DFT results

formula & space group & theory & E$_{form}$ [eV/atom] \\
\hline
BGa$_3$N$_2$P$_2$ & No. 156 & RPA@r²SCAN & -0.33 \\
ordered MgS$_{0.25}$Te$_{0.75}$ & No. 160 & optPBE-vdW & -1.06 \\